Computed values

Calculations on Ta3Fe8Al in P3m1 with r2SCAN yield a D(E_F) of 0.58 per eV per atom.
Calculations on RbPuSn2Br8 in P-1 with r²SCAN+rVV10 yield a μ_0M_s of 0.14 T.
Calculations on CsAcCoO4 in P21/m with r²SCAN+U yield an energy separation to the next valence band of the same spin of 0.00 eV.
Calculations on AsP in R-3m with r²SCAN+rVV10 yield a mean net atomic charge of As from Bader analysis of 0.13 e and a mean net atomic charge of P from Bader analysis of -0.13 e.